the gas-phase dissociative electron attachment e⁻ + Si(SiMe3)Cl3 → Si(SiMe3)Cl2 + Cl⁻ / B2GP-PLYP-D3(BJ)//ωB97X-D3(BJ) (remark: not checked against measurements) / thermodynamic threshold (T = 0 K): 1.05 eV
O vacancy near the Al2O3/4H-SiC(0001) interface, interface 2 between 4H-SiC (C face, (000-1)) and amorphous Al2O3, 3.1 Å into the Al2O3, 3 Al nearest neighbours / TASK (remark: one site in one model; a nearby site is lower; a lower state of another sort isn't counted; a lower structure may be missing; the same calculation in HSE06 missed its lab check) / defect effective U parameter centered on charge state +1: 0.68 eV
cyclo[CH(SiCl2)CHCHCHCH]* -> (Cp)* + SiCl2* on Si-terminated CoSi2(111) / optB88-vdW//rev-vdW-DF2 (remark: not checked against measurements) / reaction energy with each species adsorbed separately: 0.12 eV
a-InGaZnO4 (cooling rate 3 K/ps), O atom (neighbours Ga at 1.87 Å (which has 5 O), Ga at 1.89 Å (4 O), Zn at 2.00 Å (4 O), In at 2.24 Å (6 O)), defect-free quenched configuration #8 / r2SCAN meta-GGA (remark: not checked against measurements; a learned potential made the glass) / O 1s binding energy shift in the initial-state approximation, relative to the O mean in the pristine film: 0.64 eV
initially pristine (10-10) surface of β-Si3N4 in which 0.8 nitrogen atoms per nm² have each been exchanged for 3 Cl, reaction N(surface) + 3/2 Cl2(g) → 3 Cl(surface) + 1/2 N2(g), 1.32 nm^2 surface supercell / HSE06//r2SCAN+rVV10 (remark: not checked against measurements; a rebuilt layer, which a real surface needn't reach) / mean energy change of the reaction on going from zero to this coverage: -8.99 eV
free pair of neutral vanadium and yttrium atoms, head-on impact, CM-frame energies, lowest electronic state obtained / scalar-relativistic r2SCAN (remark: not checked against measurements) / internuclear separation at closest approach for E = 1000 eV: 0.574 Å / internuclear separation at closest approach for E = 3000 eV: 0.395 Å
bare NiAl(110) surface, P atom (bonded to 3 H, and to Ni of the surface) of intact adsorbed PH3, adsorbed at an areal density of 1.08/nm² / PBEsol ΔSCF on r2SCAN+rVV10 geometries (remark: its lab check passed, but had no case like this) / P 2p3/2 binding energy (referenced to the Fermi level, calibrated to one measured line): 130.86 eV
the reaction CpH* → (Cp)* + H* on Si-terminated TiSi(210) (axes b < c < a) / harmonic transition-state theory on optB88-vdW//rev-vdW-DF2 (remark: the same calculation in rev-vdW-DF2 missed its lab check on barriers; the saddle is mainly another motion than the bond's breaking) / base-10 logarithm of the forward reaction rate constant in s⁻¹ at 200 °C: 10.2 / base-10 logarithm of the forward reaction rate constant in s⁻¹ at 300 °C: 10.7 / base-10 logarithm of the forward reaction rate constant in s⁻¹ at 400 °C: 11.1 / log10(k_rev/s⁻¹) at 300 °C, per site at unit coverages: 3.6 / log10 of the reactive sticking coefficient at 300 °C: -0.1
CH3Cl adsorbed on Al-terminated Al3Ta(110) / rev-vdW-DF2 (remark: this method missed its lab check on binding energies) / harmonic Gibbs free energy of adsorption at 10 Pa and 200 °C: 0.69 eV / harmonic Gibbs free energy of adsorption at 10 Pa and 300 °C: 0.89 eV / harmonic Gibbs free energy of adsorption at 10 Pa and 400 °C: 1.09 eV
HCl/H:4H-SiC(000-1), with each top-layer C bonded to a single H, undissociated, 1.02 molecules/nm² / HSE06-D3//r2SCAN+rVV10 (remark: not checked against measurements) / energy of adsorption, negative when adsorption is favorable: -0.22 eV
a-TiO2 slab with 4.1 surface OH per nm², reaction MoCl5 → MoCl4* + Cl* at a full inhibitor layer of acetic acid (bound by AcOH + OH* → C2H3O2* + H2O; 4.1 per nm²), simulation cell cross-section 1.46 nm² / optB88-vdW//r2SCAN+rVV10 (remark: not checked against measurements; one patch of a glass that a learned potential made) / apparent activation energy relative to the separated reactants: -0.58 eV / ΔE‡ (from the adsorbed state): 0.52 eV / increase in TS energy caused by the inhibitor, relative to the uninhibited surface, each at its best site: 0.71 eV / E(adsorbed products) − E(separated reactants): -0.79 eV
amorphous SiO2 with an areal OH density of 4.1 groups/nm², reaction O-H* + O-ZnMe* → (O)2Zn* + CH4 (later ligand exchange; following O-H* + ZnMe2 → O-ZnMe* + CH4; the grafted Zn is bonded to one O of the surface), periodic surface cell, 1.45 nm² / transition-state theory on ωB97M-V//r2SCAN+rVV10 with a CCSD(T) cluster correction (remark: r2SCAN+rVV10 missed its lab check on barriers; may be largely strain; one patch of a glass that a learned potential made) / log10 of the rate constant in s⁻¹ at 100 °C: -3.9 / log10 of the rate constant in s⁻¹ at 200 °C: -0.5 / log10 of the rate constant in s⁻¹ at 300 °C: 1.6 / log10 of the rate constant in s⁻¹ at 400 °C: 3.2
Al(C2H5)Cl2 adsorbed on Al/Co-terminated CoAl(110) / rev-vdW-DF2 (remark: some starts fell apart, so it may be short-lived) / closest Al(ads)–Co(surf) contact: 2.34 Å / minimum Al-Al bond length between adsorbate and surface: 3.12 Å / closest Cl(ads)–Al(surf) contact: 2.55 Å / closest Cl(ads)–Co(surf) contact: 2.37 Å / Al–C bond length in the adsorbate: 1.98 Å / d(C–C) in the adsorbate: 1.53 Å
free pair of neutral platinum and gold atoms, head-on impact, CM-frame energies, lowest electronic state obtained / scalar-relativistic r2SCAN (remark: not checked against measurements; lacks spin-orbit coupling, which matters here) / internuclear separation at closest approach for E = 1 eV: 1.960 Å / internuclear separation at closest approach for E = 3 eV: 1.885 Å / internuclear separation at closest approach for E = 10 eV: 1.730 Å / internuclear separation at closest approach for E = 30 eV: 1.530 Å / internuclear separation at closest approach for E = 100 eV: 1.273 Å
bare, unpassivated NiSi(010) (space group No. 62, Pnma setting, b shortest), Cl atom (in Cl3Ta; bonded to Ta, and to Ni of the surface; one of 2 alike) of reacted TaCl5 (split into Cl3Ta (on Ni and Si) and 2 × Cl (on Si)), adsorbed at an areal density of 0.89/nm² / r2SCAN+rVV10 (remark: the thin slab distorts; the surface is metastable, as it has a lower form; other products may be lower) / Cl-Ta bond distance: 2.36 Å / chlorine–nickel bond distance to the surface: 2.40 Å / z coordinate relative to the highest non-hydrogen atom of the slab without adsorbate: 2.6 Å
amorphous In-Ga-Zn-O (In:Ga:Zn = 10:1:1), O atom (bonded to 3 In and 1 Zn; 2.55 Å from the defect) at interstitial H (charge -1; as H on metal; nearest metals In at 1.9 Å, In at 1.9 Å, In at 2.4 Å, Zn at 2.7 Å and In at 3.0 Å) / r2SCAN meta-GGA (remark: not checked against measurements; a learned potential made the glass; usually not the lowest form at this charge; without the cell's charged background, about 0.2 eV higher per unit of positive charge; with the core hole its sign may differ) / O 1s binding energy shift in the initial-state approximation, relative to the O mean in the pristine film: 0.39 eV / initial-state chemical shift of the O 1s XPS binding energy from the same atom's defect-free value: 0.08 eV
electron-induced loss of a singly charged chlorine cation from gas-phase MgCl(NCO) leaving neutral Mg(NCO) and 2 free electrons / PBE0-D3(BJ)//ωB97X-D3(BJ) (remark: not checked against measurements) / thermodynamic threshold (T = 0 K): 17.60 eV
the gas-phase reaction In(NiPr2)3 → In(NiPr2)2 + NiPr2 / PBE0-D3(BJ) / reactant In-N distance to the leaving group: 2.063 Å / total Wiberg-Mayer bond order to the leaving ligand: 0.79 / relaxed force constant of the breaking bond: 221 N/m / q_Bader(leaving ligand) in the reactant: -0.55 e / unrelaxed electronic dissociation energy: 242 kJ mol⁻¹
single interstitial Ta atom in a-Ta2N, largest-void insertion with ionic relaxation, mean of the per-site values / PBEsol on r2SCAN geometries (remark: the same calculation in r2SCAN missed its lab check; a learned potential made the glass; other atoms move most in some hops; the glass settled further at some sites; some hops don't start from their lowest state; single hops understate the barrier to diffusion) / lowest single-hop migration barrier: 2.01 eV / E_sol at the saddle point of the easiest hop, referenced to bulk Ta: 1.88 eV
Cu (space group Fm-3m), Si-H pair (Si on Cu's site and interstitial H), 108-site supercell, 3.16 Å apart, sharing 3 host neighbours, H beside 6 Cu / PBEsol on rescaled r2SCAN geometries (remark: not checked against measurements) / pair binding energy (positive when binding is favorable): -0.026 eV
SiO2-on-silicon system with (110) substrate orientation, O atom (bonded to 2 Si at 1.61 Å with an angle of 142°; 4.1 Å from the defect's centre; 3.6 Å into the amorphous SiO2 from the interface) at a Si dangling bond (backed by three O) (charge 0; spin moment 1 μB; 4.3 Å into the amorphous SiO2 from the interface) in a stack / HSE06 ΔSCF (remark: atoms' shifts narrowly missed their lab check; one small model of the interface; the mean of any spin-split line) / ΔEB(O 1s) referenced to the average line position inside the a-SiO2 layer without the defect: -0.14 eV
bare TiN(100) surface, reaction Mo(PhEt)2 → Mo(PhEt)* + PhEt* (Mo(PhEt)2 = bis(ethylbenzene)molybdenum) at a full inhibitor layer of butanethiol (bound by BuSH → C4H9S* + ½ H2; 5.6 per nm²), less one molecule per cell,, 1.78 nm² surface unit cell, gas-phase pressure of 10 Pa / transition-state theory on rev-vdW-DF2//r2SCAN+rVV10 (remark: not checked against measurements; a structure isn't fully relaxed; from a constrained structure, not a true saddle; its electronic state is in doubt; the final products' energy is unknown; the inhibitors move aside, over an unknown barrier; the reference layer relaxed to a lower form; with estimated vibrations) / log10 of the net rate per site in s⁻¹ at 150 °C, ignoring competing reactions: -94.4 / log10 of the net rate per site in s⁻¹ at 250 °C, ignoring competing reactions: -76.7 / log10 of the net rate per site in s⁻¹ at 350 °C, ignoring competing reactions: -64.6
alpha-Al2O3 (space group #167), Mg replacing Al complexed with H in an interstitial position, charge +2, spin 1, about C1 symmetry, nucleus: Al with 6 O at 1.83 to 2.00 Å, 3.26 Å from the atom with the most spin / PBEsol on HSE06 geometries (remark: the isotropic part lacks core polarization) / a_iso(²⁷Al): -9.81 MHz / axial hyperfine coupling constant b of ²⁷Al with A∥ = a + 2b: 0.34 MHz
6H-CaAlSi, r2SCAN-optimized geometry / HSE06 hybrid DFT / (ρ₀λ)_a, constant mean free path: 18.2 ×10⁻¹⁶ Ω m² / resistivity–mean free path product for transport along c, constant-λ approximation: 53.4 ×10⁻¹⁶ Ω m² / resistivity times electron mean free path (same λ for all states, from the directional mean of the conductivity): 23.3 ×10⁻¹⁶ Ω m²